Calculated properties

With PBEsol ΔSCF on r²SCAN+rVV10 geometries, we obtain for a surface O atom (bonded to H and Ti, and to Ti of the adsorbate; donating an H bond to O; 0.2 Å below the adsorbate-free surface's top heavy atom) beside the adsorbed product of the step O-Ti(NMe2)3* + H2O → O-Ti(NMe2)2(OH)* + HNMe2 (earlier: Ti(NMe2)4 binds at O-H and loses NMe2 as HNMe2) on hydroxylated anatase TiO2(001) surface (4.7 terminal OH/nm²) (adsorbate coverage of 0.78 per nm²) (remark: its lab check passed, but had no case like this; the real surface's full reconstruction is left out; the product may have lower forms) an O 1s BE (vs. E_vac of the adsorbate-free surface, one-point calibration to experiment) of 536.77 eV and a ΔE_B(O 1s) relative to the substrate line of 1.09 eV.